Relaxed structures from a DFT study of an adlayer of HCOO on Ir(100)

They can include metastable forms and reference structures, such as a clean host or a free molecule. Learned potentials proposed many of the starting structures, and made any amorphous part.

A slab (C9H9Ir80O18), relaxed in rev-vdW-DF2 with the first 48 atoms held:
116
Lattice="10.9144 0 0 0 10.9144 0 0 0 25" pbc="T T F"
Ir 0 0 6
Ir 2.729 0 6
Ir 5.457 0 6
Ir 8.186 0 6
Ir 0 2.729 6
Ir 2.729 2.729 6
Ir 5.457 2.729 6
Ir 8.186 2.729 6
Ir 0 5.457 6
Ir 2.729 5.457 6
Ir 5.457 5.457 6
Ir 8.186 5.457 6
Ir 0 8.186 6
Ir 2.729 8.186 6
Ir 5.457 8.186 6
Ir 8.186 8.186 6
Ir 1.364 1.364 7.929
Ir 4.093 1.364 7.929
Ir 6.822 1.364 7.929
Ir 9.55 1.364 7.929
Ir 1.364 4.093 7.929
Ir 4.093 4.093 7.929
Ir 6.822 4.093 7.929
Ir 9.55 4.093 7.929
Ir 1.364 6.822 7.929
Ir 4.093 6.822 7.929
Ir 6.822 6.822 7.929
Ir 9.55 6.822 7.929
Ir 1.364 9.55 7.929
Ir 4.093 9.55 7.929
Ir 6.822 9.55 7.929
Ir 9.55 9.55 7.929
Ir 0 0 9.859
Ir 2.729 0 9.859
Ir 5.457 0 9.859
Ir 8.186 0 9.859
Ir 0 2.729 9.859
Ir 2.729 2.729 9.859
Ir 5.457 2.729 9.859
Ir 8.186 2.729 9.859
Ir 0 5.457 9.859
Ir 2.729 5.457 9.859
Ir 5.457 5.457 9.859
Ir 8.186 5.457 9.859
Ir 0 8.186 9.859
Ir 2.729 8.186 9.859
Ir 5.457 8.186 9.859
Ir 8.186 8.186 9.859
Ir 1.346 1.359 11.812
Ir 4.104 1.367 11.824
Ir 6.822 1.369 11.84
Ir 9.537 1.363 11.804
Ir 1.359 4.079 11.81
Ir 4.079 4.085 11.815
Ir 6.833 4.098 11.814
Ir 9.553 4.109 11.812
Ir 1.376 6.836 11.821
Ir 4.092 6.809 11.814
Ir 6.816 6.818 11.805
Ir 9.569 6.822 11.82
Ir 9.549 9.527 11.821
Ir 1.363 9.551 11.835
Ir 4.093 9.566 11.821
Ir 6.812 9.555 11.828
Ir 0 0.006 13.672
Ir 5.464 0.019 13.715
Ir 0.006 2.723 13.668
Ir 2.717 2.737 13.673
Ir 5.46 2.729 13.679
Ir 8.162 2.732 13.678
Ir 0.003 5.449 13.664
Ir 2.745 5.447 13.671
Ir 8.198 5.447 13.672
Ir 5.457 5.473 13.665
Ir 0.025 8.191 13.71
Ir 2.736 8.193 13.678
Ir 5.48 8.171 13.658
Ir 8.169 8.191 13.66
Ir 2.708 10.904 13.67
Ir 8.166 10.909 13.671
O 10.648 0.021 15.731
O 2.594 0.222 15.719
O 2.648 2.489 15.737
O 8.396 2.837 15.743
O 10.665 2.785 15.735
O 5.387 3.027 15.727
O 5.429 5.291 15.732
O 0.256 5.399 15.715
O 2.523 5.407 15.733
O 8.284 5.702 15.729
O 8.131 7.965 15.702
O 10.813 8.018 15.706
O 5.33 8.112 15.702
O 3.071 8.188 15.719
O 8.396 10.732 15.714
O 5.281 10.817 15.704
C 2.609 1.35 16.291
C 9.535 2.877 16.296
C 5.388 4.157 16.292
C 1.382 5.397 16.287
C 8.249 6.846 16.278
C 4.207 8.177 16.278
C 9.522 10.769 16.287
H 6.707 1.204 16.425
H 1.271 9.325 16.528
C 5.879 0.538 16.707
C 0.565 8.511 16.744
H 2.596 1.336 17.394
H 9.538 2.988 17.395
H 5.35 4.15 17.395
H 1.37 5.405 17.39
H 8.324 6.868 17.377
H 4.215 8.222 17.38
H 9.521 10.649 17.384
O 5.503 0.373 17.856
O 0.358 8.075 17.869

A slab (C9H9Ir80O18), relaxed in rev-vdW-DF2 with the first 48 atoms held:
116
Lattice="10.9144 0 0 0 10.9144 0 0 0 25" pbc="T T F"
Ir 0 0 6
Ir 2.729 0 6
Ir 5.457 0 6
Ir 8.186 0 6
Ir 0 2.729 6
Ir 2.729 2.729 6
Ir 5.457 2.729 6
Ir 8.186 2.729 6
Ir 0 5.457 6
Ir 2.729 5.457 6
Ir 5.457 5.457 6
Ir 8.186 5.457 6
Ir 0 8.186 6
Ir 2.729 8.186 6
Ir 5.457 8.186 6
Ir 8.186 8.186 6
Ir 1.364 1.364 7.929
Ir 4.093 1.364 7.929
Ir 6.822 1.364 7.929
Ir 9.55 1.364 7.929
Ir 1.364 4.093 7.929
Ir 4.093 4.093 7.929
Ir 6.822 4.093 7.929
Ir 9.55 4.093 7.929
Ir 1.364 6.822 7.929
Ir 4.093 6.822 7.929
Ir 6.822 6.822 7.929
Ir 9.55 6.822 7.929
Ir 1.364 9.55 7.929
Ir 4.093 9.55 7.929
Ir 6.822 9.55 7.929
Ir 9.55 9.55 7.929
Ir 0 0 9.859
Ir 2.729 0 9.859
Ir 5.457 0 9.859
Ir 8.186 0 9.859
Ir 0 2.729 9.859
Ir 2.729 2.729 9.859
Ir 5.457 2.729 9.859
Ir 8.186 2.729 9.859
Ir 0 5.457 9.859
Ir 2.729 5.457 9.859
Ir 5.457 5.457 9.859
Ir 8.186 5.457 9.859
Ir 0 8.186 9.859
Ir 2.729 8.186 9.859
Ir 5.457 8.186 9.859
Ir 8.186 8.186 9.859
Ir 1.349 1.367 11.812
Ir 4.111 1.362 11.825
Ir 6.833 1.362 11.843
Ir 9.547 1.365 11.807
Ir 1.359 4.094 11.838
Ir 4.076 4.084 11.822
Ir 6.834 4.092 11.81
Ir 9.555 4.113 11.816
Ir 1.386 6.821 11.819
Ir 4.091 6.808 11.819
Ir 6.805 6.822 11.805
Ir 9.55 6.827 11.803
Ir 9.546 9.534 11.812
Ir 1.361 9.551 11.814
Ir 4.094 9.562 11.817
Ir 6.813 9.552 11.836
Ir 0.011 0.005 13.664
Ir 5.473 0.013 13.718
Ir 0.015 2.736 13.68
Ir 2.72 2.724 13.679
Ir 5.467 2.724 13.675
Ir 8.172 2.729 13.681
Ir 2.718 5.435 13.711
Ir 8.192 5.444 13.666
Ir 5.466 5.462 13.656
Ir 10.91 5.458 13.678
Ir 0.005 8.209 13.662
Ir 2.719 8.203 13.664
Ir 5.464 8.167 13.667
Ir 8.18 8.195 13.667
Ir 2.71 10.898 13.655
Ir 8.181 10.91 13.684
O 2.62 0.138 15.699
O 2.768 2.393 15.723
O 8.413 2.838 15.749
O 10.682 2.838 15.749
O 5.429 3.008 15.722
O 5.499 5.267 15.707
O 2.878 5.561 15.706
O 8.116 5.687 15.731
O 10.884 5.777 15.736
O 0.089 8.039 15.722
O 8.07 7.954 15.725
O 5.216 8.072 15.705
O 2.958 8.276 15.702
O 8.483 10.714 15.727
O 5.311 10.816 15.707
O 10.744 10.844 15.726
C 2.71 1.255 16.279
C 9.548 2.901 16.308
C 5.451 4.143 16.283
C 8.014 6.821 16.284
C 0.086 6.91 16.291
C 4.086 8.172 16.269
C 9.618 10.706 16.285
H 6.772 1.183 16.394
H 1.55 4.169 16.454
C 5.955 0.513 16.698
C 2.329 4.897 16.718
H 2.751 1.241 17.381
H 9.548 3.012 17.406
H 5.408 4.149 17.385
H 7.878 6.825 17.38
H 0.191 6.91 17.39
H 4.084 8.17 17.37
H 9.622 10.577 17.382
O 5.627 0.325 17.858
O 2.68 5.125 17.867

A slab (C9H9Ir80O18), relaxed in rev-vdW-DF2 with the first 48 atoms held:
116
Lattice="10.9144 0 0 0 10.9144 0 0 0 25" pbc="T T F"
Ir 0 0 6
Ir 2.729 0 6
Ir 5.457 0 6
Ir 8.186 0 6
Ir 0 2.729 6
Ir 2.729 2.729 6
Ir 5.457 2.729 6
Ir 8.186 2.729 6
Ir 0 5.457 6
Ir 2.729 5.457 6
Ir 5.457 5.457 6
Ir 8.186 5.457 6
Ir 0 8.186 6
Ir 2.729 8.186 6
Ir 5.457 8.186 6
Ir 8.186 8.186 6
Ir 1.364 1.364 7.929
Ir 4.093 1.364 7.929
Ir 6.822 1.364 7.929
Ir 9.55 1.364 7.929
Ir 1.364 4.093 7.929
Ir 4.093 4.093 7.929
Ir 6.822 4.093 7.929
Ir 9.55 4.093 7.929
Ir 1.364 6.822 7.929
Ir 4.093 6.822 7.929
Ir 6.822 6.822 7.929
Ir 9.55 6.822 7.929
Ir 1.364 9.55 7.929
Ir 4.093 9.55 7.929
Ir 6.822 9.55 7.929
Ir 9.55 9.55 7.929
Ir 0 0 9.859
Ir 2.729 0 9.859
Ir 5.457 0 9.859
Ir 8.186 0 9.859
Ir 0 2.729 9.859
Ir 2.729 2.729 9.859
Ir 5.457 2.729 9.859
Ir 8.186 2.729 9.859
Ir 0 5.457 9.859
Ir 2.729 5.457 9.859
Ir 5.457 5.457 9.859
Ir 8.186 5.457 9.859
Ir 0 8.186 9.859
Ir 2.729 8.186 9.859
Ir 5.457 8.186 9.859
Ir 8.186 8.186 9.859
Ir 1.351 1.358 11.813
Ir 4.104 1.367 11.82
Ir 6.825 1.367 11.835
Ir 9.542 1.366 11.803
Ir 1.361 4.076 11.811
Ir 4.082 4.082 11.816
Ir 6.835 4.101 11.812
Ir 9.554 4.113 11.812
Ir 1.372 6.832 11.818
Ir 4.09 6.803 11.815
Ir 6.811 6.821 11.811
Ir 9.565 6.826 11.82
Ir 1.362 9.549 11.83
Ir 9.548 9.531 11.821
Ir 4.096 9.566 11.826
Ir 6.813 9.554 11.831
Ir 0.005 0.004 13.669
Ir 5.468 0.003 13.714
Ir 8.171 0 13.671
Ir 0.012 2.722 13.67
Ir 2.723 2.729 13.676
Ir 5.466 2.731 13.668
Ir 8.168 2.739 13.67
Ir 0.002 5.45 13.663
Ir 2.745 5.441 13.67
Ir 5.455 5.469 13.671
Ir 8.198 5.457 13.672
Ir 0.018 8.192 13.708
Ir 2.723 8.19 13.671
Ir 5.47 8.181 13.672
Ir 8.165 8.205 13.667
Ir 2.708 10.893 13.67
O 10.671 0.025 15.726
O 2.624 0.192 15.716
O 5.312 0.259 15.692
O 2.719 2.459 15.736
O 10.668 2.792 15.734
O 8.4 2.891 15.726
O 5.505 2.972 15.716
O 5.444 5.239 15.734
O 0.255 5.404 15.714
O 2.522 5.366 15.731
O 8.292 5.732 15.731
O 5.251 8.033 15.725
O 8.113 7.994 15.716
O 10.797 8.018 15.703
O 2.993 8.096 15.717
O 8.412 10.898 15.719
C 2.702 1.318 16.29
C 9.535 2.92 16.285
C 5.478 4.098 16.286
C 1.381 5.377 16.286
C 8.249 6.87 16.286
C 4.119 8.024 16.288
C 9.539 10.879 16.288
H 1.243 9.326 16.541
H 6.586 9.804 16.561
C 0.535 8.511 16.748
C 5.835 10.584 16.76
H 2.755 1.301 17.391
H 9.534 3.055 17.381
H 5.484 4.084 17.389
H 1.368 5.376 17.389
H 8.33 6.888 17.385
H 4.111 7.961 17.389
H 9.534 10.807 17.391
O 0.315 8.076 17.871
O 5.469 10.9 17.881

A slab (C9H9Ir80O18), relaxed in rev-vdW-DF2 with the first 48 atoms held:
116
Lattice="10.9144 0 0 0 10.9144 0 0 0 25" pbc="T T F"
Ir 0 0 6
Ir 2.729 0 6
Ir 5.457 0 6
Ir 8.186 0 6
Ir 0 2.729 6
Ir 2.729 2.729 6
Ir 5.457 2.729 6
Ir 8.186 2.729 6
Ir 0 5.457 6
Ir 2.729 5.457 6
Ir 5.457 5.457 6
Ir 8.186 5.457 6
Ir 0 8.186 6
Ir 2.729 8.186 6
Ir 5.457 8.186 6
Ir 8.186 8.186 6
Ir 1.364 1.364 7.929
Ir 4.093 1.364 7.929
Ir 6.822 1.364 7.929
Ir 9.55 1.364 7.929
Ir 1.364 4.093 7.929
Ir 4.093 4.093 7.929
Ir 6.822 4.093 7.929
Ir 9.55 4.093 7.929
Ir 1.364 6.822 7.929
Ir 4.093 6.822 7.929
Ir 6.822 6.822 7.929
Ir 9.55 6.822 7.929
Ir 1.364 9.55 7.929
Ir 4.093 9.55 7.929
Ir 6.822 9.55 7.929
Ir 9.55 9.55 7.929
Ir 0 0 9.859
Ir 2.729 0 9.859
Ir 5.457 0 9.859
Ir 8.186 0 9.859
Ir 0 2.729 9.859
Ir 2.729 2.729 9.859
Ir 5.457 2.729 9.859
Ir 8.186 2.729 9.859
Ir 0 5.457 9.859
Ir 2.729 5.457 9.859
Ir 5.457 5.457 9.859
Ir 8.186 5.457 9.859
Ir 0 8.186 9.859
Ir 2.729 8.186 9.859
Ir 5.457 8.186 9.859
Ir 8.186 8.186 9.859
Ir 1.346 1.359 11.812
Ir 4.104 1.367 11.824
Ir 6.822 1.368 11.84
Ir 9.537 1.363 11.804
Ir 1.359 4.079 11.81
Ir 4.079 4.085 11.815
Ir 6.833 4.097 11.814
Ir 9.553 4.109 11.812
Ir 1.376 6.836 11.821
Ir 4.092 6.809 11.814
Ir 6.816 6.817 11.805
Ir 9.569 6.822 11.82
Ir 9.55 9.527 11.821
Ir 1.363 9.551 11.835
Ir 4.093 9.566 11.821
Ir 6.812 9.554 11.828
Ir 0 0.006 13.671
Ir 5.464 0.019 13.714
Ir 0.006 2.723 13.668
Ir 2.717 2.737 13.673
Ir 5.46 2.728 13.679
Ir 8.162 2.732 13.678
Ir 0.003 5.449 13.664
Ir 2.745 5.447 13.671
Ir 8.198 5.447 13.672
Ir 5.457 5.472 13.665
Ir 0.025 8.191 13.711
Ir 2.736 8.193 13.678
Ir 5.48 8.17 13.658
Ir 8.169 8.191 13.66
Ir 2.708 10.904 13.67
Ir 8.166 10.909 13.672
O 10.649 0.022 15.731
O 2.595 0.222 15.719
O 2.648 2.489 15.737
O 8.396 2.837 15.743
O 10.665 2.786 15.736
O 5.388 3.027 15.727
O 5.43 5.291 15.731
O 0.256 5.4 15.715
O 2.523 5.407 15.733
O 8.284 5.702 15.729
O 8.131 7.965 15.702
O 10.814 8.019 15.706
O 5.33 8.112 15.703
O 3.071 8.186 15.719
O 8.397 10.733 15.714
O 5.281 10.815 15.703
C 2.61 1.35 16.291
C 9.535 2.877 16.297
C 5.391 4.157 16.293
C 1.382 5.398 16.287
C 8.249 6.846 16.278
C 4.207 8.176 16.278
C 9.523 10.771 16.286
H 6.706 1.202 16.428
H 1.271 9.328 16.526
C 5.877 0.535 16.708
C 0.566 8.513 16.744
H 2.597 1.336 17.394
H 9.538 2.988 17.395
H 5.355 4.15 17.395
H 1.37 5.406 17.39
H 8.324 6.868 17.377
H 4.215 8.22 17.38
H 9.521 10.651 17.384
O 5.5 0.367 17.857
O 0.359 8.079 17.869

A slab (C10H10Ir80O20), relaxed in rev-vdW-DF2 with the first 48 atoms held:
120
Lattice="10.9144 0 0 0 10.9144 0 0 0 25" pbc="T T F"
Ir 0 0 6
Ir 2.729 0 6
Ir 5.457 0 6
Ir 8.186 0 6
Ir 0 2.729 6
Ir 2.729 2.729 6
Ir 5.457 2.729 6
Ir 8.186 2.729 6
Ir 0 5.457 6
Ir 2.729 5.457 6
Ir 5.457 5.457 6
Ir 8.186 5.457 6
Ir 0 8.186 6
Ir 2.729 8.186 6
Ir 5.457 8.186 6
Ir 8.186 8.186 6
Ir 1.364 1.364 7.929
Ir 4.093 1.364 7.929
Ir 6.822 1.364 7.929
Ir 9.55 1.364 7.929
Ir 1.364 4.093 7.929
Ir 4.093 4.093 7.929
Ir 6.822 4.093 7.929
Ir 9.55 4.093 7.929
Ir 1.364 6.822 7.929
Ir 4.093 6.822 7.929
Ir 6.822 6.822 7.929
Ir 9.55 6.822 7.929
Ir 1.364 9.55 7.929
Ir 4.093 9.55 7.929
Ir 6.822 9.55 7.929
Ir 9.55 9.55 7.929
Ir 0 0 9.859
Ir 2.729 0 9.859
Ir 5.457 0 9.859
Ir 8.186 0 9.859
Ir 0 2.729 9.859
Ir 2.729 2.729 9.859
Ir 5.457 2.729 9.859
Ir 8.186 2.729 9.859
Ir 0 5.457 9.859
Ir 2.729 5.457 9.859
Ir 5.457 5.457 9.859
Ir 8.186 5.457 9.859
Ir 0 8.186 9.859
Ir 2.729 8.186 9.859
Ir 5.457 8.186 9.859
Ir 8.186 8.186 9.859
Ir 1.375 1.352 11.825
Ir 4.088 1.353 11.813
Ir 6.816 1.382 11.813
Ir 9.54 1.375 11.824
Ir 1.356 4.09 11.815
Ir 4.084 4.099 11.797
Ir 6.818 4.094 11.809
Ir 9.543 4.091 11.828
Ir 1.364 6.812 11.804
Ir 4.112 6.829 11.819
Ir 6.826 6.844 11.825
Ir 9.538 6.824 11.823
Ir 1.368 9.543 11.844
Ir 4.093 9.547 11.839
Ir 9.566 9.549 11.832
Ir 6.83 9.551 11.824
Ir 5.441 5.443 13.648
Ir 5.458 0.01 13.664
Ir 8.204 0.005 13.658
Ir 0.005 2.745 13.673
Ir 2.706 2.737 13.657
Ir 5.437 2.739 13.656
Ir 8.183 2.757 13.699
Ir 2.725 5.43 13.653
Ir 10.903 5.418 13.668
Ir 8.183 5.46 13.668
Ir 0.023 8.19 13.691
Ir 2.732 8.176 13.684
Ir 5.454 8.215 13.705
Ir 8.225 8.216 13.704
Ir 2.732 10.89 13.714
Ir 10.909 10.895 13.687
O 2.922 0.071 15.697
O 7.984 0.12 15.682
O 5.732 0.2 15.693
O 10.817 0.279 15.729
O 0.114 2.528 15.716
O 7.896 2.699 15.671
O 2.889 2.773 15.692
O 5.152 2.775 15.699
O 5.628 5.451 15.682
O 2.8 5.557 15.705
O 7.882 5.586 15.692
O 10.808 5.564 15.721
O 0.089 7.817 15.735
O 2.855 7.814 15.72
O 5.616 8.077 15.669
O 8.167 8.157 15.677
C 6.863 0.255 16.257
C 0.017 1.408 16.295
C 4.019 2.754 16.264
C 6.747 5.607 16.259
C 2.896 6.68 16.282
C 10.86 6.69 16.297
H 1.551 9.605 16.408
H 9.338 3.898 16.547
H 9.505 9.536 16.456
C 8.533 3.174 16.744
C 8.809 8.725 16.709
H 4.599 9.523 16.747
C 2.263 10.393 16.701
C 5.099 8.546 16.811
H 6.88 0.41 17.348
H 6.734 5.758 17.349
H 0.035 1.41 17.398
H 4.013 2.72 17.366
H 3.033 6.676 17.376
H 10.769 6.694 17.397
O 5.215 7.909 17.84
O 8.602 8.33 17.84
O 2.47 10.733 17.849
O 8.207 2.804 17.858

A slab (C10H10Ir80O20), relaxed in rev-vdW-DF2 with the first 48 atoms held:
120
Lattice="10.9144 0 0 0 10.9144 0 0 0 25" pbc="T T F"
Ir 0 0 6
Ir 2.729 0 6
Ir 5.457 0 6
Ir 8.186 0 6
Ir 0 2.729 6
Ir 2.729 2.729 6
Ir 5.457 2.729 6
Ir 8.186 2.729 6
Ir 0 5.457 6
Ir 2.729 5.457 6
Ir 5.457 5.457 6
Ir 8.186 5.457 6
Ir 0 8.186 6
Ir 2.729 8.186 6
Ir 5.457 8.186 6
Ir 8.186 8.186 6
Ir 1.364 1.364 7.929
Ir 4.093 1.364 7.929
Ir 6.822 1.364 7.929
Ir 9.55 1.364 7.929
Ir 1.364 4.093 7.929
Ir 4.093 4.093 7.929
Ir 6.822 4.093 7.929
Ir 9.55 4.093 7.929
Ir 1.364 6.822 7.929
Ir 4.093 6.822 7.929
Ir 6.822 6.822 7.929
Ir 9.55 6.822 7.929
Ir 1.364 9.55 7.929
Ir 4.093 9.55 7.929
Ir 6.822 9.55 7.929
Ir 9.55 9.55 7.929
Ir 0 0 9.859
Ir 2.729 0 9.859
Ir 5.457 0 9.859
Ir 8.186 0 9.859
Ir 0 2.729 9.859
Ir 2.729 2.729 9.859
Ir 5.457 2.729 9.859
Ir 8.186 2.729 9.859
Ir 0 5.457 9.859
Ir 2.729 5.457 9.859
Ir 5.457 5.457 9.859
Ir 8.186 5.457 9.859
Ir 0 8.186 9.859
Ir 2.729 8.186 9.859
Ir 5.457 8.186 9.859
Ir 8.186 8.186 9.859
Ir 4.095 1.349 11.827
Ir 1.375 1.357 11.818
Ir 6.819 1.367 11.842
Ir 9.542 1.375 11.822
Ir 1.353 4.096 11.816
Ir 4.088 4.096 11.796
Ir 6.826 4.083 11.816
Ir 9.545 4.099 11.838
Ir 1.363 6.816 11.803
Ir 4.111 6.826 11.817
Ir 6.822 6.839 11.812
Ir 9.541 6.822 11.809
Ir 1.373 9.543 11.839
Ir 6.811 9.562 11.823
Ir 9.57 9.551 11.809
Ir 4.089 9.546 11.85
Ir 2.706 2.738 13.648
Ir 2.724 5.429 13.649
Ir 5.441 5.441 13.646
Ir 8.205 8.183 13.65
Ir 5.484 0.022 13.712
Ir 8.199 0.007 13.667
Ir 5.448 2.738 13.67
Ir 8.189 2.742 13.71
Ir 0.008 2.754 13.672
Ir 10.906 5.438 13.68
Ir 8.184 5.475 13.671
Ir 0.016 8.206 13.678
Ir 2.729 8.172 13.687
Ir 5.457 8.194 13.704
Ir 2.715 10.891 13.713
Ir 10.913 10.902 13.672
O 2.817 0.109 15.691
O 10.855 0.27 15.713
O 0.138 2.519 15.707
O 8.065 2.64 15.7
O 2.856 2.789 15.682
O 5.115 2.824 15.704
O 5.619 5.425 15.683
O 2.804 5.524 15.703
O 7.866 5.678 15.699
O 10.812 5.69 15.736
O 2.82 7.781 15.726
O 5.699 8.046 15.667
O 10.889 7.956 15.739
O 8.283 8.384 15.695
O 8.285 10.642 15.706
O 5.428 10.866 15.675
C 0.052 1.396 16.282
C 3.979 2.8 16.264
C 6.731 5.608 16.264
C 2.869 6.646 16.283
C 10.785 6.824 16.3
C 8.3 9.509 16.271
H 9.428 4.051 16.365
H 1.581 9.514 16.376
H 6.742 1.362 16.475
C 6.018 0.578 16.724
C 8.677 3.317 16.686
C 2.196 10.371 16.684
C 5.19 8.392 16.855
H 4.465 9.212 16.863
H 0.083 1.396 17.384
H 3.97 2.78 17.366
H 6.712 5.695 17.36
H 2.98 6.636 17.381
H 10.676 6.823 17.398
H 8.313 9.508 17.375
O 5.723 0.237 17.849
O 8.393 3.091 17.845
O 2.322 10.743 17.834
O 5.567 7.809 17.857

A slab (C10H10Ir80O20), relaxed in rev-vdW-DF2 with the first 48 atoms held:
120
Lattice="10.9144 0 0 0 10.9144 0 0 0 25" pbc="T T F"
Ir 0 0 6
Ir 2.729 0 6
Ir 5.457 0 6
Ir 8.186 0 6
Ir 0 2.729 6
Ir 2.729 2.729 6
Ir 5.457 2.729 6
Ir 8.186 2.729 6
Ir 0 5.457 6
Ir 2.729 5.457 6
Ir 5.457 5.457 6
Ir 8.186 5.457 6
Ir 0 8.186 6
Ir 2.729 8.186 6
Ir 5.457 8.186 6
Ir 8.186 8.186 6
Ir 1.364 1.364 7.929
Ir 4.093 1.364 7.929
Ir 6.822 1.364 7.929
Ir 9.55 1.364 7.929
Ir 1.364 4.093 7.929
Ir 4.093 4.093 7.929
Ir 6.822 4.093 7.929
Ir 9.55 4.093 7.929
Ir 1.364 6.822 7.929
Ir 4.093 6.822 7.929
Ir 6.822 6.822 7.929
Ir 9.55 6.822 7.929
Ir 1.364 9.55 7.929
Ir 4.093 9.55 7.929
Ir 6.822 9.55 7.929
Ir 9.55 9.55 7.929
Ir 0 0 9.859
Ir 2.729 0 9.859
Ir 5.457 0 9.859
Ir 8.186 0 9.859
Ir 0 2.729 9.859
Ir 2.729 2.729 9.859
Ir 5.457 2.729 9.859
Ir 8.186 2.729 9.859
Ir 0 5.457 9.859
Ir 2.729 5.457 9.859
Ir 5.457 5.457 9.859
Ir 8.186 5.457 9.859
Ir 0 8.186 9.859
Ir 2.729 8.186 9.859
Ir 5.457 8.186 9.859
Ir 8.186 8.186 9.859
Ir 4.095 1.349 11.808
Ir 1.361 1.358 11.82
Ir 6.82 1.36 11.832
Ir 9.551 1.387 11.828
Ir 1.365 4.078 11.811
Ir 4.097 4.111 11.816
Ir 6.821 4.095 11.848
Ir 9.548 4.085 11.845
Ir 1.365 6.833 11.808
Ir 4.094 6.836 11.838
Ir 6.822 6.812 11.84
Ir 9.545 6.801 11.809
Ir 4.094 9.547 11.804
Ir 9.552 9.546 11.798
Ir 1.35 9.552 11.809
Ir 6.838 9.55 11.808
Ir 2.738 2.711 13.643
Ir 0.012 5.462 13.649
Ir 2.727 0.007 13.666
Ir 5.456 0.018 13.671
Ir 0.005 2.727 13.708
Ir 5.454 2.719 13.673
Ir 8.155 2.712 13.717
Ir 8.19 5.445 13.71
Ir 2.734 5.459 13.662
Ir 5.438 5.488 13.713
Ir 0.008 8.189 13.662
Ir 2.725 8.174 13.68
Ir 5.459 8.189 13.677
Ir 8.176 8.193 13.656
Ir 0.021 10.909 13.662
Ir 8.184 10.908 13.668
O 0.29 2.807 15.648
O 8.508 5.549 15.644
O 10.756 0.011 15.72
O 2.913 2.641 15.675
O 5.159 2.787 15.706
O 8.203 2.764 15.71
O 2.483 5.384 15.693
O 5.471 5.427 15.692
O 0.233 5.491 15.687
O 8.397 8.135 15.691
O 10.66 8.1 15.709
O 2.589 8.434 15.741
O 5.67 8.465 15.719
O 2.641 10.703 15.723
O 5.511 10.719 15.736
O 8.497 10.812 15.715
H 6.751 1.392 16.244
C 4.024 2.735 16.268
C 1.353 5.432 16.268
H 4.155 6.89 16.323
C 9.521 8.012 16.264
C 2.55 9.577 16.292
C 5.671 9.59 16.293
C 9.626 10.882 16.286
C 7.524 2.063 16.626
C 4.781 6.053 16.657
H 7.152 4.659 16.944
C 8.072 5.252 16.879
C 0.007 2.772 16.951
H 9.873 2.542 17.209
H 4.003 2.788 17.369
H 1.35 5.412 17.369
H 9.503 7.829 17.35
H 2.439 9.588 17.39
H 5.813 9.59 17.388
H 9.615 10.912 17.389
O 7.797 2.18 17.808
O 0.854 3.014 17.791
O 4.881 5.689 17.811
O 8.685 5.673 17.84

A slab (C10H10Ir80O20), relaxed in rev-vdW-DF2 with the first 48 atoms held:
120
Lattice="10.9144 0 0 0 10.9144 0 0 0 25" pbc="T T F"
Ir 0 0 6
Ir 2.729 0 6
Ir 5.457 0 6
Ir 8.186 0 6
Ir 0 2.729 6
Ir 2.729 2.729 6
Ir 5.457 2.729 6
Ir 8.186 2.729 6
Ir 0 5.457 6
Ir 2.729 5.457 6
Ir 5.457 5.457 6
Ir 8.186 5.457 6
Ir 0 8.186 6
Ir 2.729 8.186 6
Ir 5.457 8.186 6
Ir 8.186 8.186 6
Ir 1.364 1.364 7.929
Ir 4.093 1.364 7.929
Ir 6.822 1.364 7.929
Ir 9.55 1.364 7.929
Ir 1.364 4.093 7.929
Ir 4.093 4.093 7.929
Ir 6.822 4.093 7.929
Ir 9.55 4.093 7.929
Ir 1.364 6.822 7.929
Ir 4.093 6.822 7.929
Ir 6.822 6.822 7.929
Ir 9.55 6.822 7.929
Ir 1.364 9.55 7.929
Ir 4.093 9.55 7.929
Ir 6.822 9.55 7.929
Ir 9.55 9.55 7.929
Ir 0 0 9.859
Ir 2.729 0 9.859
Ir 5.457 0 9.859
Ir 8.186 0 9.859
Ir 0 2.729 9.859
Ir 2.729 2.729 9.859
Ir 5.457 2.729 9.859
Ir 8.186 2.729 9.859
Ir 0 5.457 9.859
Ir 2.729 5.457 9.859
Ir 5.457 5.457 9.859
Ir 8.186 5.457 9.859
Ir 0 8.186 9.859
Ir 2.729 8.186 9.859
Ir 5.457 8.186 9.859
Ir 8.186 8.186 9.859
Ir 1.355 1.367 11.803
Ir 4.112 1.36 11.822
Ir 6.834 1.358 11.844
Ir 9.555 1.368 11.795
Ir 1.364 4.093 11.827
Ir 4.08 4.09 11.819
Ir 6.844 4.092 11.823
Ir 9.554 4.115 11.82
Ir 1.378 6.814 11.807
Ir 6.792 6.812 11.817
Ir 9.531 6.824 11.801
Ir 9.537 9.543 11.789
Ir 1.349 9.554 11.802
Ir 4.083 9.555 11.832
Ir 6.772 9.551 11.848
Ir 4.099 6.826 11.86
Ir 8.263 8.196 13.612
Ir 10.895 8.204 13.641
Ir 0.016 0.009 13.652
Ir 5.47 0.03 13.726
Ir 8.197 0.009 13.668
Ir 0.023 2.738 13.663
Ir 2.725 2.719 13.672
Ir 5.474 2.724 13.672
Ir 8.182 2.727 13.686
Ir 2.718 5.428 13.705
Ir 5.475 5.444 13.67
Ir 0.011 5.453 13.665
Ir 8.192 5.453 13.704
Ir 2.661 8.214 13.658
Ir 2.705 10.904 13.652
Ir 5.395 8.158 13.823
O 7.076 8.37 15.232
O 2.616 0.137 15.688
O 2.751 2.391 15.713
O 8.499 2.663 15.748
O 10.76 2.793 15.729
O 5.381 2.982 15.712
O 5.467 5.238 15.709
O 2.851 5.536 15.691
O 0.019 5.755 15.698
O 8.291 5.896 15.681
O 10.724 8.008 15.701
O 2.533 8.263 15.693
O 8.52 10.688 15.713
O 5.294 10.829 15.699
O 10.776 10.84 15.711
O 4.738 7.846 15.78
C 2.694 1.254 16.274
C 9.635 2.747 16.305
C 5.353 4.115 16.28
C 10.82 6.878 16.271
C 3.616 8.003 16.313
C 9.655 10.684 16.275
H 6.807 1.075 16.494
H 1.542 4.141 16.48
C 7.421 8.406 16.564
C 5.835 0.603 16.713
C 2.288 4.906 16.726
H 8.479 8.11 16.676
H 7.567 4.36 16.85
C 8.128 5.308 16.852
H 2.729 1.238 17.375
H 9.644 2.788 17.409
H 5.217 4.12 17.375
H 10.797 6.865 17.372
H 3.563 7.914 17.409
H 9.662 10.54 17.37
O 6.689 8.713 17.46
O 5.275 0.663 17.788
O 2.615 5.202 17.863
O 8.582 5.79 17.878
